Simulation summary

[HSE06 hybrid DFT] CuPdAsO (P4/nmm): volume = 16.9 Å³ per atom
[HSE06 hybrid DFT] Sn5Si2C (P3m1), at 8 gigapascals: volume = 23.4 Å³ per atom